DFT results

## Cl7 H3 N1 Sb1 [P1, triclinic], species: HCl, start: crystal
r²SCAN+D4 results
remark: the crystal is unstable
mean energy to give off all its HCl: 0.16 eV per molecule